First-principles data

| formula | space group | system | functional | result |
|---|---|---|---|---|
| BaH₂O₇Br₂ | C2/c | substitutional I impurity at the Br site, 1 of 4 replaced | HSE06 | computed widest gap near the Fermi level 5.807 eV; computed gap between filled and empty levels 5.807 eV |
| TiMnIrZn | F-43m | (110) surface, 6.3 Å film | PBEsol+DMFT | largest lasting moment of a d shell in the paramagnet 3.604 μB; largest instantaneous moment of a d shell 3.719 μB |
| Ca2ScRh7P3 | I-4m2 | Y substituting for Ca, 1 in 4 | PBEsol | density of states within about 0.4 eV of the Fermi level 0.612 states/eV per atom |
| RbLi2F3 | Immm | (100) surface, 9.6 Å film | r2SCAN+SOC | electron affinity 0.50 eV |